Compound; Space group; Theory; DMFT resistivity at 600 K [micro-ohm cm]; Seebeck coefficient S at T = 600 K from dynamical mean-field theory [uV/K]
Mn12Fe17; I-43m; r2SCAN+DMFT at 600 K with a fixed double counting, paramagnetic, with an assumed rate for phonons; 103; -10.4
Heusler Co2FeSn; Fm-3m, No. 225; r2SCAN+DMFT at 600 K with a fixed double counting, paramagnetic, with an assumed rate for phonons; 183; -45.8